Task: estimate the DFT (PBE) result for ScGaN2 [P3m1].
Answer: formation energy -1.00 eV atom⁻¹

Task: estimate the MACE-MPA-0 (machine-learned potential) result for InScAl2O6 [P21/c].
Answer: formation energy -2.75 eV atom⁻¹

Task: estimate the DFT (PBEsol) result for ordered Sn$_{0.25}$Ge$_{0.25}$Si$_{0.5}$Se$_2$ [Imm2, orthorhombic].
Answer: formation energy -0.06 eV atom⁻¹

Q: What does PBE+D3 give for In8Te3Se3S2 [Pm] (remark: doubtful: it includes the strain energy of another functional's geometry)?
A: The formation energy is -0.47 eV atom⁻¹.

Task: estimate the PET-OMat-S (machine-learned potential) result for HfPtSi [Pnma, orthorhombic].
Answer: formation energy -1.10 eV atom⁻¹

Q: What does DFT (PBE) give for Cd$_3$Hg$_3$S$_5$Se [P3m1, trigonal] (remark: doubtful: it includes the strain energy of another functional's geometry)?
A: The formation energy is -0.42 eV atom⁻¹.

Q: What does PET-OMat-S (machine-learned potential) give for NiZn$_4$ [I4/mmm, tetragonal]?
A: The formation energy is 0.07 eV atom⁻¹.

Q: What does SevenNet-l3i5 (machine-learned potential) give for Sr$_2$LaTaO$_6$ [R$\bar{3}$, rhombohedral]?
A: The formation energy is -3.10 eV atom⁻¹.

Task: estimate the PBE+U result for Gd$_5$NiBi$_3$ [P6$_3$/mcm, hexagonal].
Answer: formation energy -0.69 eV atom⁻¹

Task: estimate the DFT-LDA result for Ga2SbAs3 [Imm2] (remark: doubtful: it includes the strain energy of another functional's geometry).
Answer: formation energy 0.01 eV atom⁻¹

Q: What does DFT (PBE) give for CdMn2ZnTe4 [Pm]?
A: The formation energy is -0.27 eV atom⁻¹.

Task: estimate the TPSS result for HfSi$_3$C$_2$Ge$_2$ [P3m1, trigonal] (remark: doubtful: it includes the strain energy of another functional's geometry).
Answer: formation energy 0.02 eV atom⁻¹

Q: What does PET-OMAD-S (machine-learned potential) give for SnGe$_2$S$_3$ [Cm, monoclinic]?
A: The formation energy is -0.33 eV atom⁻¹.

Task: estimate the rev-vdW-DF2 result for ordered GaTe$_{0.5}$Se$_{0.5}$ [P6$_3$mc, hexagonal].
Answer: formation energy -0.42 eV atom⁻¹

Task: estimate the DFT-LDA result for Ge2SSe [Pmn21].
Answer: formation energy -0.30 eV atom⁻¹

Task: estimate the DFT-LDA result for Li$_2$HfTeO$_6$ [R3, rhombohedral] (remark: doubtful: it includes the strain energy of another functional's geometry).
Answer: formation energy -2.49 eV atom⁻¹

Q: What does DFT (PBE) give for ordered BaSi$_{1.5}$Ge$_{0.5}$ [C222, orthorhombic] (remark: doubtful: it includes the strain energy of another functional's geometry)?
A: The formation energy is -0.37 eV atom⁻¹.

Q: What does SevenNet-l3i5 (machine-learned potential) give for GeSnO$_3$ [Amm2, orthorhombic]?
A: The formation energy is -1.21 eV atom⁻¹.

Task: estimate the SCAN result for Ge$_2$SbAuTe$_5$ [P3m1, trigonal] (remark: doubtful: it includes the strain energy of another functional's geometry).
Answer: formation energy -0.04 eV atom⁻¹

Task: estimate the DFT (PBEsol) result for Ti$_2$IrCu [P4/mmm, tetragonal].
Answer: formation energy -0.47 eV atom⁻¹

Q: What does DFT (PBEsol) give for VMoS5 [I4mm]?
A: The formation energy is -0.23 eV atom⁻¹.

Task: estimate the MACE-MPA-0 (machine-learned potential) result for ReMo2WSe8 [Pmm2] (remark: doubtful: it includes the strain energy of another functional's geometry).
Answer: formation energy -0.52 eV atom⁻¹

Q: What does DFT (PBE) give for Sr$_2$PbSnO$_6$ [P4/mmm, tetragonal]?
A: The formation energy is -1.87 eV atom⁻¹.

Q: What does SevenNet-0 (machine-learned potential) give for Sn$_2$GePb [Pmm2, orthorhombic]?
A: The formation energy is 0.13 eV atom⁻¹.

Q: What does SCAN give for Y$_3$Sc$_3$GaN$_7$ [R3m, rhombohedral] (remark: doubtful: it includes the strain energy of another functional's geometry)?
A: The formation energy is -1.78 eV atom⁻¹.

Q: What does DFT (PBEsol) give for PdNiGe [P63/mmc]?
A: The formation energy is -0.39 eV atom⁻¹.

Task: estimate the DFT (PBEsol) result for ErNbC$_2$ [R$\bar{3}$m, rhombohedral].
Answer: formation energy -0.47 eV atom⁻¹

Q: What does DFT (PBEsol) give for CuPt-ordered Ga$_{0.5}$Al$_{0.5}$As?
A: The formation energy is -0.18 eV atom⁻¹.

Task: estimate the DFT-LDA result for Pb$_3$ZrTi$_2$O$_9$ [P4mm, tetragonal] (remark: doubtful: it includes the strain energy of another functional's geometry).
Answer: formation energy -2.70 eV atom⁻¹

Task: estimate the PET-OMat-S (machine-learned potential) result for C$_3$Si$_5$ [Pmm2, orthorhombic].
Answer: formation energy 0.48 eV atom⁻¹

Task: estimate the r²SCAN+rVV10 result for ordered In$_{0.25}$Ga$_{0.75}$As [Cc, monoclinic] (remark: doubtful: it includes the strain energy of another functional's geometry).
Answer: formation energy -0.39 eV atom⁻¹

Q: What does r2SCAN meta-GGA give for Hf$_5$C$_2$Ge$_2$Sn [R3m, rhombohedral]?
A: The formation energy is -0.13 eV atom⁻¹.